Simulation summary

compound, symmetry, system, functional, remark, result
cubic GaN, -, "Si_Ga, 1 in 16", AM05, doubtful: it includes the strain energy of another functional's geometry, substitution energy 0.03 eV
AgPtAu, #15, -, PET-OMat-S (machine-learned potential), -, shear modulus (Hill average) 34.13 GPa; Young's modulus (Hill average) 95.00 GPa; highest zone-centre vibration of the computed cell 176.0 cm⁻¹; energy of mixing from Ag2Au and Pt2Au in the C2/c structure 1.718 meV/atom; Poisson's ratio (Hill average) 0.392; longitudinal speed of sound in a polycrystal 3.429 km/s
W3MoS6Se2, #8, -, LDA, doubtful, mean electron effective mass 0.53 electron masses
CdPdO2, #53, "(110) surface, 5.3 Å film", LDA, -, ionization potential 5.51 eV